Compound & System & Method & Remark & Reaction energy for separately adsorbed reactants and products [eV] \\
\hline
C2H6(ads) → 2 CH3(ads) on Ru(0001) & - & r²SCAN+rVV10//rev-vdW-DF2 & not checked against measurements & -0.66 \\
bond-breaking step CH3OH* → CH3O* + H* on bromine-precovered molybdenum (110), 6.2 Br nm⁻² & 1.12 nm² cell & r²SCAN+rVV10//rev-vdW-DF2 & not checked against measurements & -1.46 \\